Simulation summary

compound, space group, method, absorption threshold for vertical transitions at α = 1 μm⁻¹ [eV], computed blueshift of the absorption onset from the bandgap [eV], absorption threshold for vertical transitions at α = 10 μm⁻¹ [eV], 589 nm absorption coefficient due to k-conserving transitions [per μm], theoretical maximum power conversion efficiency of a 0.5 μm thick solar cell from direct absorption [%]
monoclinic K2GeSeS2, C2/m, r²SCAN+rVV10 shifted to the HSE06 gap, 3.38, 0.56, 4.10, 0.00, 1.8